Computed values

We ran DFT-r2SCAN on a neutral vacant Mg site (site 2 of 3) in tetragonal Sr₂Mg₄SnGe₃ in P4̄m2 (vs. pure elements, 30 atoms/cell) and found that its defect formation energy is 2.32 eV.

When a neutral vacant La site in tetragonal La₂Zn₄SnGe₃ in P4̄m2 (vs. pure elements, 30 atoms/cell) is calculated with r2SCAN+D3(BJ)-ATM+SOC (remark: doubtful: it includes the strain energy of another functional's geometry), the defect formation energy is 2.71 eV.

When neutral antisite Sn on the Tl sublattice in monoclinic Tl₂Sn₂S₃ in C2/c (vs. pure elements, 28 atoms/cell) is calculated with AM05 (remark: doubtful: it includes the strain energy of another functional's geometry), the defect formation energy is 0.60 eV.

When neutral antisite Y on the Sr sublattice in tetragonal SrLaY₂Co in P4/mmm (vs. pure elements, 30 atoms/cell) is calculated with SOGGA (remark: doubtful: it includes the strain energy of another functional's geometry), the defect formation energy is 0.22 eV.

When a neutral vacant P site (9-fold site) in hexagonal CaRu₆P₄ in P6̄m2 (vs. pure elements, 33 atoms/cell) is calculated with DFT-PBEsol, the defect formation energy is 5.51 eV.

We ran DFT-r2SCAN on neutral antisite As on the P sublattice (site 2 of 3) in monoclinic Ga₆P₅As in P2 (vs. pure elements, 24 atoms/cell) and found that its defect formation energy is 0.19 eV.

We ran MACE-MPA-0 (machine-learned potential) on neutral interstitial O in triclinic InAl₅P₂Sb₄ in P1 (vs. pure elements, 36 atoms/cell) and found that its defect formation energy is -2.81 eV.

We ran DFT (LDA) on a neutral O interstitial in Ga3AlN4 in Fmm2 (32-atom cell, from the pure elements) (remark: doubtful: it includes the strain energy of another functional's geometry) and found that its defect formation energy is 1.31 eV.

When a neutral vacant Ni site in tetragonal Rh₂NiInC in P4/mmm (vs. pure elements, 30 atoms/cell) is calculated with DFT-r2SCAN, the defect formation energy is 0.42 eV.

When a neutral vacant vanadium site in tetragonal V₂MoRu in P4/mmm (vs. pure elements, 32 atoms/cell) is calculated with DFT-r2SCAN, the defect formation energy is 3.39 eV.

We ran r2SCAN+rVV10 on a neutral vacant K site in cubic RbKMnF₆ in F4̄3m (vs. pure elements, 36 atoms/cell) and found that its defect formation energy is 7.30 eV.

We ran BEEF-vdW on a neutral vacant Zr site (12-fold site) in monoclinic Zr₈N₂O in C2/m (vs. pure elements, 33 atoms/cell) (remark: doubtful: it includes the strain energy of another functional's geometry) and found that its defect formation energy is 2.62 eV.

We ran SevenNet-l3i5 (machine-learned potential) on a neutral O vacancy (next to 1 Mg and 5 Zn) in MgZn3O4 in Cmmm (32-atom cell, from the pure elements) and found that its defect formation energy is 4.32 eV.

We ran SevenNet-0 (machine-learned potential) on a neutral Ni vacancy (site 1 of 4) in ZrNi8Zn3 in P3m1 (36-atom cell, from the pure elements) and found that its defect formation energy is 1.12 eV.

We ran r2SCAN+D3(BJ) on a neutral Zn-on-Te antisite (site 2 of 4) in HgZn5Te6 in R3 (24-atom cell, from the pure elements) and found that its defect formation energy is 4.11 eV.

We ran rVV10 on neutral antisite S on the Se sublattice (site 3 of 3) in trigonal W₃VS₅Se₃ in P3m1 (vs. pure elements, 36 atoms/cell) and found that its defect formation energy is -0.73 eV.

When neutral interstitial C in tetragonal CaScSe₂ in P4/nmm (vs. pure elements, 32 atoms/cell) is calculated with DFT-PBEsol, the defect formation energy is 2.47 eV.

We ran DFT-r2SCAN on neutral antisite Sn on the Hg sublattice in orthorhombic BaHgSnS₄ in Ama2 (vs. pure elements, 28 atoms/cell) and found that its defect formation energy is 0.07 eV.

When a neutral vacant Ca site in orthorhombic SrCaMgPAs in Cmc2₁ (vs. pure elements, 60 atoms/cell) is calculated with DFT-PBEsol, the defect formation energy is 4.26 eV.

We ran MS1 on a neutral Ga-on-Li antisite (site 2 of 2) in Li3AlGa2O6 in C2/m (36-atom cell, from the pure elements) (remark: doubtful: the cell isn't fully relaxed) and found that its defect formation energy is 6.10 eV.

When a neutral vacant Sr site in tetragonal SrTaNO₂ in P4mm (vs. pure elements, 30 atoms/cell) is calculated with DFT-PBEsol, the defect formation energy is 7.03 eV.

We ran DFT-r2SCAN on a neutral vacant Fe site (next to 2 Co, 4 Fe and 2 Mn) in tetragonal MnFe₆Co in I4/mmm (vs. pure elements, 32 atoms/cell) and found that its defect formation energy is 1.81 eV.

We ran DFT-r2SCAN on a neutral vacant Ba site (16-fold site) in monoclinic Ba₃Au₂In₇ in C2/m (vs. pure elements, 36 atoms/cell) (remark: doubtful: it includes the strain energy of another functional's geometry) and found that its defect formation energy is 2.02 eV.

We ran DFT (LDA) on a neutral vacant Br site (site 6 of 6) in triclinic CsAg₃Br₆ in P1 (vs. pure elements, 30 atoms/cell) and found that its defect formation energy is 0.82 eV.

When a neutral Mn vacancy in TiMnFePt in F-43m (32-atom cell, from the pure elements) is calculated with MACE-MPA-0 (machine-learned potential), the defect formation energy is 1.66 eV.

When a neutral N vacancy (site 3 of 3) in In4N3P in P3m1 (32-atom cell, from the pure elements) is calculated with DFT-r2SCAN, the defect formation energy is 1.80 eV.

We ran DFT-HSE06 on a neutral vacant Mn site in orthorhombic TiMnO₄ in Cccm (vs. pure elements, 36 atoms/cell) (remark: doubtful: it includes the strain energy of another functional's geometry) and found that its defect formation energy is 10.87 eV.

When a neutral vacant Ag site (8-fold site) in rhombohedral Pd₇Ag₆ in R3̄m (52-atom cell, Pd-rich growth conditions) is calculated with DFT-r2SCAN, the defect formation energy is 1.15 eV.

We ran r2SCAN+rVV10 on a neutral native S interstitial in monoclinic HfTiS₄ in P2₁/m (vs. pure elements, 36 atoms/cell) (remark: doubtful: it includes the strain energy of another functional's geometry) and found that its defect formation energy is 1.08 eV.

We ran SCAN+rVV10 on a neutral native Zn interstitial in monoclinic CdZnSe₂ in C2 (vs. pure elements, 36 atoms/cell) (remark: doubtful: it includes the strain energy of another functional's geometry) and found that its defect formation energy is 2.32 eV.

When a neutral Hf vacancy (4-fold site) in Hf5Sb3 in Fmmm (32-atom cell, Hf-rich) is calculated with DFT-r2SCAN, the defect formation energy is 1.00 eV.

We ran DFT-r2SCAN on neutral antisite Cu on the Sn sublattice (site 1 of 2) in monoclinic CuGaSn₃O₈ in Cm (vs. pure elements, 26 atoms/cell) and found that its defect formation energy is 2.99 eV.